Calculated properties

We ran GGA-PBEsol on Al2Sc2YN5 (space group I4/mmm, tetragonal) and found that its calculated bandgap is 0.00 eV. We ran DFT-LDA on Hf3MgN4 (space group Pm-3m, cubic) and found that its calculated bandgap is 0.00 eV. We ran HSE on GaMgLiO3 (space group Imm2, orthorhombic) (with the lattice vectors of LiMgInO3) and found that its calculated bandgap is 4.08 eV. We ran HSE on TaRhNi (space group P63/mmc) and found that its calculated bandgap is 0.00 eV. We ran DFT-LDA on tungsten(VI) sulfide (space group P4/ncc, tetragonal) and found that its calculated bandgap is 0.92 eV. When NiAgTe2 (space group R-3m, rhombohedral) is calculated with PBEsol+DMFT, the calculated bandgap is 0.00 eV. When YSeI (space group Pmmn) (on the lattice of YSI) is calculated with HSE06+D3, the calculated bandgap is 3.02 eV. When CaBaTe2 (space group P63/mmc, hexagonal) is calculated with GGA-PBEsol, the calculated bandgap is 1.14 eV.